Simulation summary

Formula  System  Functional  Minimum nonbonded C(ads)···S(surf) distance [Å]
Al(NMe2)3 adsorbed on a free monolayer of MoS2  non-dissociative adsorption, θ = 0.72 nm⁻²  r2SCAN+rVV10  3.33